Computed values

reaction Co(tmeda)Cl* → CoCl* + tmeda* on Co/Si-terminated CoSi(100) precovered with 15.4 Si per nm², 1.56 nm² cell, tmeda: tetramethylethylenediamine; rev-vdW-DF2 (remark: the saddle has no imaginary mode on a rigid slab; the surface itself rearranges; the layer is metastable; a lower path, on which other bonds change too, may exist; DFT didn't follow the whole path; the saddle is mainly another motion than the bond's breaking); TS Co···N distance (bond cleavage) 3.32 Å; net Bader charge of the adsorbate at the transition state -0.95 e; zero-point energy contribution to the forward activation barrier -0.08 eV